## Co₂Cu₄GeO₁₀Si in Cm
r²SCAN results
remark: doubtful
energy of mixing ΔE_mix (reference states: Cu₂CoSiO₅ and Cu₂CoGeO₅, both in space group C2/m): 1.443 meV per atom